Simulation summary

reaction MoOCl4(g) + 4/3 Al(CH3)3(g) → Mo(s) + 4/3 AlCl3(g) + CO(g) + 3/2 H2(g) + 3 CH3(g) by r²SCAN+rVV10//rev-vdW-DF2 (remark: this method missed its lab check, putting depositions too far uphill) => electronic energy of reaction 3.72 eV, reaction Gibbs energy at 200 °C with all gaseous species at partial pressures of 1 bar 0.38 eV, reaction Gibbs energy at 300 °C with all gaseous species at partial pressures of 1 bar -0.20 eV, reaction Gibbs energy at 400 °C with all gaseous species at partial pressures of 1 bar -0.78 eV